α-cristobalite SiO2(101) with 4.9 single silanols per nm², C atom (in C7H11Ru; bonded to 3 C and Ru; one of 2 alike) of the adsorbed product of the step O-H* + Ru(EtCp)(dmpd) → O-Ru(dmpd)* + EtCpH (dmpd = 2,4-dimethylpentadienyl), coverage 0.61 per nm² by PBEsol ΔSCF on r2SCAN+rVV10 geometries (remark: not checked against measurements; the product may have lower forms) => core-level C 1s binding-energy shift (relative to C bonded to 3 C and Ru in gaseous Ru(EtCp)(dmpd), 1.42, 1.43, 1.50 and 2.23 Å from its heavy neighbours) 0.46 eV
clean (110) surface of molybdenum, C atom (bonded to H, 2 C and Mo, and to Mo of the surface; C-C 1.43 to 1.48 Å, C-Mo 2.24 Å, C-surface Mo 2.32 Å) of intact adsorbed Mo(C6H6)2, 0.89 nm⁻² coverage by PBEsol ΔSCF on r2SCAN+rVV10 geometries (remark: not checked against measurements; partly dissociated, with a bond stretched by over 18%; at best metastable, as a reacted form is lower) => core-level C 1s binding-energy shift (relative to C bonded to H, 2 C and Mo in gaseous Mo(C6H6)2, after adding the adsorbate-free surface's work function) -0.53 eV
surface-hydroxylated m-HfO2(-111) (2.3 OH_t and 2.3 OH_br per nm²), C atom (in C3H9Si; bonded to 3 H and Si; one of 3 alike) of the adsorbed product of the step O-H* + SiMe3Cl → O-SiMe3* + HCl, 0.76 nm⁻² coverage by HSE06 ΔSCF on r2SCAN+rVV10 geometries (remark: not checked against measurements; the product may have lower forms) => C 1s CLS (ref.: C bonded to 3 H and 1 Si in gas-phase TMSCl) -1.05 eV
Ru(0001), with a quarter layer of O in hcp hollows (2×2), C atom (bonded to 3 H and Si; C-Si 1.89 Å) of intact adsorbed SiMe3(NEt2), coverage 0.99 per nm² by r2SCAN ΔSCF on r2SCAN+rVV10 geometries (remark: not checked against measurements) => core-level C 1s binding-energy shift (relative to C bonded to 3 H and Si in gaseous SiMe3(NEt2), after adding the adsorbate-free surface's work function) -0.85 eV, initial-state part of the C 1s shift (relative to C bonded to 3 H and Si in gaseous SiMe3(NEt2), after adding the adsorbate-free surface's work function) 1.61 eV, final-state (screening) part of the C 1s shift (relative to C bonded to 3 H and Si in gaseous SiMe3(NEt2), after adding the adsorbate-free surface's work function) -2.46 eV
(NH2 + H)/GaN(10-10) (one Ga-NH2 bond per top Ga, one N-H bond per top N), C atom (in C3H9Si; bonded to 3 H and Si; one of 3 alike) of the adsorbed product of the step N-H* + SiMe3(NMe2) → N-SiMe3* + HNMe2, 1.01 nm⁻² coverage by HSE06 ΔSCF on r2SCAN+rVV10 geometries (remark: not checked against measurements; the product may have lower forms) => C 1s core-level shift relative to C bonded to 3 H and one Si in gas-phase SiMe3(NMe2) -1.39 eV
Si3N4 (amorphous, 4.3 NH2 + 4.3 NH per nm²), C atom (in CH3O3S; bonded to 3 H and S) of reacted MeSO3H (split into CH3O3S (on Si) and H (on N)), 0.86 nm⁻² coverage by r2SCAN ΔSCF on r2SCAN+rVV10 geometries (remark: not checked against measurements; one small patch, and a learned potential made the glass; the surface is metastable, as it has a lower form; other products may be lower) => C 1s core-level shift (CLS) referenced to C with 3 H and one S as bonded neighbors in the free methanesulfonic acid molecule -1.42 eV, initial-state part of the C 1s shift (relative to C bonded to 3 H and S in gaseous MeSO3H) -0.46 eV, final-state (screening) part of the C 1s shift (relative to C bonded to 3 H and S in gaseous MeSO3H) -0.96 eV
hydroxylated m-ZrO2(-111) at a bridging OH coverage of 4.5 nm⁻², C atom (bonded to 3 H and C) of intact adsorbed EtSH, 0.75 nm⁻² coverage by HSE06 ΔSCF on r2SCAN+rVV10 geometries (remark: not checked against measurements; at best metastable, as a reacted form is lower) => binding-energy shift of the C 1s photoelectron peak relative to C attached to 3 H and one C in gaseous ethanethiol -0.80 eV
bare amorphous InGaZnO4, C atom (bonded to 3 H and N; one of 8 alike) of intact adsorbed Ti(NMe2)4, coverage 0.86 per nm² by r2SCAN ΔSCF on r2SCAN+rVV10 geometries (remark: not checked against measurements; one small patch, and a learned potential made the glass; at best metastable, as a reacted form is lower) => C 1s core-level shift with respect to C bound to 3 H and N in gaseous Ti(NMe2)4 0.29 eV, initial-state part of the C 1s shift (relative to C bonded to 3 H and N in gaseous Ti(NMe2)4) 1.37 eV, final-state (screening) part of the C 1s shift (relative to C bonded to 3 H and N in gaseous Ti(NMe2)4) -1.08 eV
hydroxylated α-Al2O3(0001), with 15.3 bridging OH per nm², C atom (in C10H14IrO4; bonded to O and 2 C; C-O 1.25 Å, C-C 1.42 to 1.51 Å; one of 2 alike) of the adsorbed product of the step O-H* + Ir(acac)3 → O-Ir(acac)2* + Hacac, coverage 0.73 per nm² by PBEsol ΔSCF on r2SCAN+rVV10 geometries (remark: not checked against measurements; the product may have lower forms) => core-level C 1s binding-energy shift (relative to C bonded to O and 2 C in gaseous Ir(acac)3) -1.11 eV
C (space group Fd-3m), Zr on C's site, charge 0, atom: C with 4 C at 1.53 to 1.59 Å and 1 Zr at 2.58 Å, 2.6 Å from the defect by r2SCAN ΔSCF (remark: such values missed their lab check) => ΔBE(C 1s) vs. defect-free bulk 0.52 eV, initial-state contribution to the C 1s core-level shift relative to the perfect crystal 0.68 eV, ΔEB(C 1s) due to final-state effects (vs. the pristine host) -0.16 eV
clean NiAl(110), C atom (bonded to 3 H and Si; one of 3 alike) of intact adsorbed SiHMe3, 1.08 nm⁻² coverage by r2SCAN ΔSCF on r2SCAN+rVV10 geometries (remark: not checked against measurements; the hole is probably overscreened in this small cell) => core-level C 1s binding-energy shift (relative to C bonded to 3 H and Si in gaseous SiHMe3, after adding the adsorbate-free surface's work function) -0.65 eV, final-state (screening) part of the C 1s shift (relative to C bonded to 3 H and Si in gaseous SiHMe3, after adding the adsorbate-free surface's work function) -1.74 eV
clean AlN(10-10), C atom (in CH3; bonded to 3 H, and to Al of the surface) of reacted AlMe3 (split into C2H6Al (on Al and N) and CH3 (on Al)), 1.08 nm⁻² coverage by HSE06 ΔSCF on r2SCAN+rVV10 geometries (remark: not checked against measurements; other products may be lower) => C 1s core-level shift with respect to C bound to 3 H and Al in gaseous TMA -1.72 eV
diamond cubic Si (space group #227), C_Si–F_i center, charge +1, atom: C with 4 Si at 1.93 to 2.04 Å, part of the defect by PBEsol ΔSCF on r2SCAN geometries (remark: such values missed their lab check; one k-point can split like atoms by about 0.3 eV) => ΔEB(C 1s) relative to C_Si (q = 0) 0.28 eV
clean GaAs(110), C atom (in C2H6Ga; bonded to 3 H and Ga; one of 2 alike) of reacted GaMe3 (split into C2H6Ga (on As) and CH3 (on Ga)), 0.74 nm⁻² coverage by HSE06 ΔSCF on r2SCAN+rVV10 geometries (remark: not checked against measurements; other products may be lower) => EB(C 1s) − EB(C 1s, C bonded to 3 H and Ga in gas-phase GaMe3) -0.80 eV
4H-SiC, N_C–N_i center, 4H polytype, charge 0, on the C site with 4 Si at 1.88 to 1.90 Å, atom: C with 4 Si at 1.90 to 1.92 Å, 3.1 Å from the defect by HSE06 ΔSCF on r2SCAN geometries (remark: such values missed their lab check) => C 1s core-level shift relative to the same site in the perfect crystal 0.29 eV, C 1s core-level shift with respect to the site-averaged pristine bulk value 0.32 eV
clean (111) surface of iridium, C atom (bonded to H, N and C, and to Ir of the surface; one of 2 alike) of intact adsorbed pyridine, 0.98 nm⁻² coverage by RPBE ΔSCF on r2SCAN+rVV10 geometries (remark: not checked against measurements) => core-level C 1s binding-energy shift (relative to C bonded to H, N and C in gaseous pyridine, after adding the adsorbate-free surface's work function) -1.00 eV